{"formula": "Au3 Ir2 La6 Pt1", "sg": "C2/m", "xc": "r²SCAN", "platinum 5d occupation number per atom": 9.0, "normalized first moment of the occupied Pt 5d projected density of states about EF [eV]": -3.57, "gold 5d occupation number per atom": 9.6, "normalized first moment of the occupied Au 5d projected density of states about EF [eV]": -5.01}
{"formula": "Ge1 Ti1", "sg": "Cmcm", "xc": "r²SCAN", "bulk modulus B0 [GPa]": 134}
{"formula": "Mn1 Mo5 V6", "sg": "Immm", "xc": "r²SCAN", "plasma energy [eV]": 5.09, "RMS Fermi velocity [×10⁵ m/s]": 4.58, "bulk resistivity × electron mean free path [×10⁻¹⁶ Ω m²]": 9.49, "minimum plasma energy ħω_p [eV]": 3.84, "max. plasma freq. [eV]": 6.11, "resistivity scaling figure of merit ρλ for the best axis [×10⁻¹⁶ Ω m²]": 7.14}
{"formula": "Ag1 Cd2 Mg1", "sg": "Pmmn", "xc": "r²SCAN", "imaginary dielectric function ε2 (interband only) at 0.5 eV": 57, "imaginary dielectric function ε2 (interband only) at 0.75 eV": 20, "imaginary dielectric function ε2 (interband only) at 1 eV": 14, "imaginary dielectric function ε2 (interband only) at 1.25 eV": 15, "imaginary dielectric function ε2 (interband only) at 1.5 eV": 28, "imaginary dielectric function ε2 (interband only) at 2 eV": 32}
{"formula": "Ga12 La4 Rh1", "sg": "Im-3m", "xc": "r²SCAN", "avg. Bader charge (La) [e]": 1.30, "avg. Bader charge (Rh) [e]": -0.85, "avg. Bader charge (Ga) [e]": -0.36}
{"formula": "Co2Ni", "sg": "I41/amd", "xc": "r²SCAN", "CIELAB lightness L*": 82, "CIELAB a*": 3, "color parameter b*": -1, "chroma in the CIE L*a*b* colour space": 3}
{"formula": "Ti4Cr2Zn3C3", "sg": "C2/c", "xc": "r²SCAN", "ρλ along the worst axis [×10⁻¹⁶ Ω m²]": 67.5}
{"formula": "La5Al3", "sg": "I4/mcm", "xc": "r²SCAN", "PDOS(EF) of lanthanum 5d orbitals per eV per atom of La": 0.99, "PDOS(EF) of lanthanum 4f orbitals per eV per atom of La": 0.099, "PDOS(EF) of aluminum 3p orbitals per eV per atom of Al": 0.59}
{"formula": "cuspidine-type Sr4Si2O7F2", "xc": "r²SCAN", "C46 [GPa]": 0.5}
{"formula": "barite-type lead sulfate", "xc": "r²SCAN", "computed smallest direct gap [eV]": 4.94, "computed band gap including spin-orbit coupling [eV]": 4.14}
{"formula": "Ag1 F12 Ga3 K2", "sg": "R-3m", "xc": "r²SCAN", "gallium 4p occupation number per atom": 0.6, "occupied Ga 4p band center relative to the valence band maximum [eV]": -5.52, "fluorine 2p occupation number per atom": 5.6, "occupied F 2p band center relative to the valence band maximum [eV]": -3.92}
{"formula": "Ag2 Cu1 F6 Ga1", "sg": "P21/c", "xc": "HSE", "computed smallest direct gap [eV]": 0.74}